{"formula": "pristine Cu(111)", "case": "reaction [C2F3O2]* + HfCl4 → Cl* + [C2F3O2]HfCl3* at a full inhibitor layer of CF3COOH (bound by CF3COOH → C2O2F3* + ½ H2; 6.1 per nm²), 1.48 nm² cell, gas at 10 Pa", "xc": "transition-state theory on r2SCAN+rVV10", "remark": "not checked against measurements; a chelated product may be lower; from a constrained structure, not a true saddle; the top may be a constrained point on the way into the layer; with estimated vibrations", "log10 of the net rate per site in s⁻¹, ignoring competing reactions (150 °C)": -14.4, "log10 of the net rate per site in s⁻¹, ignoring competing reactions (250 °C)": -11.6, "log10 of the net rate per site in s⁻¹, ignoring competing reactions (350 °C)": -9.8}
{"formula": "pristine W(110)", "case": "reaction Hf(NMe2)4 → Hf(NMe2)3* + NMe2* (Hf(NMe2)4 = tetrakis(dimethylamido)hafnium) at a full inhibitor layer of butyl(dimethylamino)dimethylsilane (bound by SiMe2(nBu)(NMe2) → SiC8H20N* + ½ H2; 2.0 per nm²), 1.48 nm² cell, gas at 10 Pa", "xc": "transition-state theory on r2SCAN+rVV10", "remark": "not checked against measurements; a product has no bond to the surface, and might desorb; the product can fall back, so it assumes a further step that takes 1 s; with estimated vibrations", "log10 of the net rate per site in s⁻¹, ignoring competing reactions (150 °C)": -27.4, "log10 of the net rate per site in s⁻¹, ignoring competing reactions (250 °C)": -25.9, "log10 of the net rate per site in s⁻¹, ignoring competing reactions (350 °C)": -24.9}
{"formula": "methylated amorphous SiO2 (a model of SiOCH), with 2.8 Si-CH3 and 1.4 OH per nm²", "case": "reaction O-H* + CoCp2 → O-Co(C5H5)* + CpH (CoCp2 = bis(cyclopentadienyl)cobalt) at a full inhibitor layer of acetic acid (bound by AcOH + OH* → C2H3O2* + H2O; 0.7 per nm²), 1.45 nm² cell, gas at 10 Pa", "xc": "transition-state theory on r2SCAN+rVV10", "remark": "not checked against measurements; from a constrained structure, not a true saddle; one patch of a glass that a learned potential made; the slab may have a lower form; the true top may be higher; with estimated vibrations", "log10 of the net rate per site in s⁻¹, ignoring competing reactions (150 °C)": -13.7, "log10 of the net rate per site in s⁻¹, ignoring competing reactions (250 °C)": -11.0, "log10 of the net rate per site in s⁻¹, ignoring competing reactions (350 °C)": -9.2}
{"formula": "amorphous Si3N4 surface with 4.3 NH2 nm⁻² and 4.3 NH nm⁻²", "case": "reaction Ru(tmm)(CO)3 → Ru(tmm)(CO)2* + CO (Ru(tmm)(CO)3 = tricarbonyl(trimethylenemethane)ruthenium) at a full inhibitor layer of trichloro(propyl)silane (bound by Si(nPr)Cl3 + H* → SiC3H7Cl2* + HCl; 2.6 per nm²), less one molecule per cell,, 1.16 nm² cell, gas at 10 Pa", "xc": "transition-state theory on optB88-vdW//r2SCAN+rVV10", "remark": "not checked against measurements; an unconfirmed saddle; its edge-sharing tetrahedra may be unusually reactive; one patch of a glass that a learned potential made; the slab has a lower form; with estimated vibrations", "log10 of the net rate per site in s⁻¹, ignoring competing reactions (150 °C)": -16.0, "log10 of the net rate per site in s⁻¹, ignoring competing reactions (250 °C)": -13.0, "log10 of the net rate per site in s⁻¹, ignoring competing reactions (350 °C)": -10.9}
{"formula": "bare TiN(100) slab", "case": "reaction Mo(NtBu)2(NMe2)2 → Mo(NtBu)2(NMe2)* + NMe2* (Mo(NtBu)2(NMe2)2 = bis(tert-butylimido)bis(dimethylamido)molybdenum) at a full inhibitor layer of butylphosphonic acid (bound by BuPO3H2 → PC4H10O3* + ½ H2; 5.6 per nm²), 1.78 nm² cell, gas at 10 Pa", "xc": "transition-state theory on optB88-vdW//r2SCAN+rVV10", "remark": "not checked against measurements; a surface atom is drawn up, over an unknown barrier; from a constrained structure, not a true saddle; its electronic state is in doubt; the final products' energy is unknown; the inhibitors move aside, over an unknown barrier; with estimated vibrations", "log10 of the net rate per site in s⁻¹, ignoring competing reactions (150 °C)": -109.4, "log10 of the net rate per site in s⁻¹, ignoring competing reactions (250 °C)": -89.9, "log10 of the net rate per site in s⁻¹, ignoring competing reactions (350 °C)": -76.6}
{"formula": "amorphous HfO2 film surface with an areal OH density of 6.7/nm²", "case": "reaction [C2H5S]* + HfCp(NMe2)3 → NMe2* + [C2H5S]Hf(C5H5)(NMe2)2 (HfCp(NMe2)3 = (cyclopentadienyl)tris(dimethylamido)hafnium) at a full inhibitor layer of ethanethiol (bound by EtSH + OH* → C2H5S* + H2O; 3.3 per nm²), less one molecule per cell,, 1.19 nm² cell, gas at 10 Pa", "xc": "transition-state theory on ωB97M-V//r2SCAN+rVV10", "remark": "not checked against measurements; a lower path may exist; from a constrained structure, not a true saddle; one patch of a glass that a learned potential made; the products lie above the transition state; the separated products may be too high; with estimated vibrations", "log10 of the net rate per site in s⁻¹, ignoring competing reactions (150 °C)": -3.9, "log10 of the net rate per site in s⁻¹, ignoring competing reactions (250 °C)": -4.1, "log10 of the net rate per site in s⁻¹, ignoring competing reactions (350 °C)": -4.6}
{"formula": "pristine Mo(110)", "case": "reaction MoO2Cl2 → MoO2Cl* + Cl* at a full inhibitor layer of butanoic acid (bound by nPrCOOH → C4H7O* + O* + ½ H2; 3.9 per nm²), less one molecule per cell,, 1.54 nm² cell, gas at 10 Pa", "xc": "transition-state theory on rev-vdW-DF2//r2SCAN+rVV10", "remark": "not checked against measurements; the product can fall back, so it assumes a further step that takes 1 s; with estimated vibrations", "log10 of the net rate per site in s⁻¹, ignoring competing reactions (250 °C)": -3.2, "log10 of the net rate per site in s⁻¹, ignoring competing reactions (400 °C)": -2.5, "log10 of the net rate per site in s⁻¹, ignoring competing reactions (550 °C)": -2.6}
{"formula": "wurtzite CoO(0001) with 5.7 bridging OH per nm² (a model of cobalt's native oxide)", "case": "reaction HfCl4 → HfCl3* + Cl* at a full inhibitor layer of aniline (bound by aniline + OH* → C6H6N* + H2O; 3.6 per nm²), less one molecule per cell,, 1.40 nm² cell, gas at 10 Pa", "xc": "transition-state theory on HSE06-D3(BJ)//r2SCAN+rVV10", "remark": "not checked against measurements; the product can fall back, so it assumes a further step that takes 1 s; with estimated vibrations", "log10 of the net rate per site in s⁻¹, ignoring competing reactions (150 °C)": -0.3, "log10 of the net rate per site in s⁻¹, ignoring competing reactions (250 °C)": 0.0, "log10 of the net rate per site in s⁻¹, ignoring competing reactions (350 °C)": 0.2}
{"formula": "amorphous Al2O3 film surface with an areal OH density of 7.2/nm²", "case": "reaction [C4H9O3P]H* + Mo(NtBu)2(NMe2)2 → [C4H9O3P]Mo(NtBu)2(NMe2)* + HNMe2 (Mo(NtBu)2(NMe2)2 = bis(tert-butylimido)bis(dimethylamido)molybdenum) at a full inhibitor layer of butylphosphonic acid (bound by BuPO3H2 + OH* → PC4H10O3* + H2O; 5.4 per nm²), less one molecule per cell,, 1.11 nm² cell, gas at 10 Pa", "xc": "transition-state theory on HSE06-D3(BJ)//r2SCAN+rVV10", "remark": "not checked against measurements; a chelated product may be lower; an upper limit; crowded by its periodic images; one patch of a glass that a learned potential made; the reference layer relaxed to a lower form; the slab has a lower form; with estimated vibrations", "log10 of the net rate per site in s⁻¹, ignoring competing reactions (150 °C)": 4.2, "log10 of the net rate per site in s⁻¹, ignoring competing reactions (250 °C)": 4.1, "log10 of the net rate per site in s⁻¹, ignoring competing reactions (350 °C)": 4.1}
{"formula": "AlN(0001) with three NH2 and one NH3 per four surface Al atoms", "case": "reaction N-H* + RuCp2 → N-Ru(C5H5)* + CpH (RuCp2 = bis(cyclopentadienyl)ruthenium), 1.00 nm² cell, gas at 10 Pa", "xc": "transition-state theory on rev-vdW-DF2//r2SCAN+rVV10", "remark": "this method missed its lab check on sticking probabilities; the polar slab has an unscreened field", "log10 of the net rate per site in s⁻¹, ignoring competing reactions (150 °C)": -35.3, "log10 of the net rate per site in s⁻¹, ignoring competing reactions (250 °C)": -28.5, "log10 of the net rate per site in s⁻¹, ignoring competing reactions (350 °C)": -23.8, "log10 of the net rate per site in s⁻¹, ignoring competing reactions (450 °C)": -20.4}
{"formula": "pristine Ru(0001)", "case": "reaction Ru(EtCp)2 → C14H17Ru* + H* (by C-H scission; Ru(EtCp)2 = bis(ethylcyclopentadienyl)ruthenium) at a full inhibitor layer of pentanenitrile (bound by BuCN → C5H8N* + ½ H2; 2.5 per nm²), 1.57 nm² cell, gas at 10 Pa", "xc": "transition-state theory on optB88-vdW//r2SCAN+rVV10", "remark": "not checked against measurements; an unconfirmed saddle; assumes that the H is carried off; with estimated vibrations", "log10 of the net rate per site in s⁻¹, ignoring competing reactions (150 °C)": 1.2, "log10 of the net rate per site in s⁻¹, ignoring competing reactions (250 °C)": 0.6, "log10 of the net rate per site in s⁻¹, ignoring competing reactions (350 °C)": 0.3}
{"formula": "H-terminated Si(100)-(2×1), one H per surface dimer atom", "case": "reaction Mo(PhEt)2 → Mo(PhEt)* + PhEt (with further changes of bonds; Mo(PhEt)2 = bis(ethylbenzene)molybdenum), 1.18 nm² cell, gas at 10 Pa", "xc": "transition-state theory on HSE06-D3(BJ)//r2SCAN+rVV10", "remark": "r2SCAN+rVV10 missed its lab check on sticking probabilities; a lower path may exist; a structure isn't fully relaxed; an electron probably moves on adsorption; crowded by its periodic images; from a constrained structure, not a true saddle; other bonds change too; with estimated vibrations", "log10 of the net rate per site in s⁻¹, ignoring competing reactions (150 °C)": -18.1, "log10 of the net rate per site in s⁻¹, ignoring competing reactions (250 °C)": -15.0, "log10 of the net rate per site in s⁻¹, ignoring competing reactions (350 °C)": -12.8, "log10 of the net rate per site in s⁻¹, ignoring competing reactions (450 °C)": -11.2}
{"formula": "hydroxylated monoclinic ZrO2 (-111) surface with a bridging OH density of 4.5 nm⁻²", "case": "reaction MoOCl4 → MoOCl3* + Cl*, 1.33 nm² cell, gas at 10 Pa", "xc": "transition-state theory on optB88-vdW//r2SCAN+rVV10", "remark": "r2SCAN+rVV10 missed its lab check on sticking probabilities; includes a rearrangement of the surface; other bonds change too; the product can fall back, so it assumes a further step that takes 1 s; with estimated vibrations", "log10 of the net rate per site in s⁻¹, ignoring competing reactions (150 °C)": 2.4, "log10 of the net rate per site in s⁻¹, ignoring competing reactions (250 °C)": 1.9, "log10 of the net rate per site in s⁻¹, ignoring competing reactions (350 °C)": 1.6, "log10 of the net rate per site in s⁻¹, ignoring competing reactions (450 °C)": 1.2}
{"formula": "OH-covered Cu2O(100) (5.6 bridging OH per nm²), a model for native Cu oxide", "case": "reaction AlMe2(OiPr) → AlMe(OiPr)* + Me* (AlMe2(OiPr) = isopropoxodimethylaluminium), 1.43 nm² cell, gas at 10 Pa", "xc": "transition-state theory on HSE06-D3(BJ)//r2SCAN+rVV10", "remark": "r2SCAN+rVV10 missed its lab check on sticking probabilities; includes a rearrangement of the surface; the product can fall back, so it assumes a further step that takes 1 s; with estimated vibrations", "log10 of the net rate per site in s⁻¹, ignoring competing reactions (150 °C)": -3.3, "log10 of the net rate per site in s⁻¹, ignoring competing reactions (250 °C)": -2.6, "log10 of the net rate per site in s⁻¹, ignoring competing reactions (350 °C)": -3.5, "log10 of the net rate per site in s⁻¹, ignoring competing reactions (450 °C)": -5.1}
{"formula": "bare Co(0001)", "case": "reaction MoCl5 → MoCl4* + Cl* at a full inhibitor layer of (dimethylamino)trimethylsilane (bound by SiMe3(NMe2) → SiC5H14N* + ½ H2; 2.0 per nm²), less one molecule per cell,, 1.47 nm² cell, gas at 10 Pa", "xc": "transition-state theory on r2SCAN+rVV10", "remark": "not checked against measurements; the product can fall back, so it assumes a further step that takes 1 s; with estimated vibrations", "log10 of the net rate per site in s⁻¹, ignoring competing reactions (250 °C)": -0.2, "log10 of the net rate per site in s⁻¹, ignoring competing reactions (400 °C)": -0.2, "log10 of the net rate per site in s⁻¹, ignoring competing reactions (550 °C)": -0.1}
{"formula": "amorphous Si2N2O surface terminated with 1.7 NH2, 3.4 OH and 3.4 NH groups per nm²", "case": "reaction O-H* + GeH4 → O-GeH3* + H2, 1.18 nm² cell, gas at 10 Pa", "xc": "transition-state theory on optB88-vdW//r2SCAN+rVV10", "remark": "r2SCAN+rVV10 missed its lab check on sticking probabilities; its edge-sharing tetrahedra may be unusually reactive; one patch of a glass that a learned potential made; the slab has a lower form", "log10 of the net rate per site in s⁻¹, ignoring competing reactions (150 °C)": -12.4, "log10 of the net rate per site in s⁻¹, ignoring competing reactions (250 °C)": -9.8, "log10 of the net rate per site in s⁻¹, ignoring competing reactions (350 °C)": -8.0, "log10 of the net rate per site in s⁻¹, ignoring competing reactions (450 °C)": -6.8}
{"formula": "bare Pt(111)", "case": "reaction MoCl5 → MoCl4* + Cl* at a full inhibitor layer of acetic acid (bound by AcOH → C2H3O2* + ½ H2; 7.2 per nm²), 1.67 nm² cell, gas at 10 Pa", "xc": "transition-state theory on rev-vdW-DF2//r2SCAN+rVV10", "remark": "not checked against measurements; a surface atom is drawn up, over an unknown barrier; an inhibitor lifts off the surface, over an unknown barrier; an unconfirmed saddle; each molecule is taken to wait as the bound ion; includes a rearrangement of the surface; the adsorbed precursor is ionized, so this holds only at about one per cell; the inhibitors move aside, over an unknown barrier; the product can fall back, so it assumes a further step that takes 1 s; with estimated vibrations", "log10 of the net rate per site in s⁻¹, ignoring competing reactions (250 °C)": -16.1, "log10 of the net rate per site in s⁻¹, ignoring competing reactions (400 °C)": -15.6, "log10 of the net rate per site in s⁻¹, ignoring competing reactions (550 °C)": -15.2}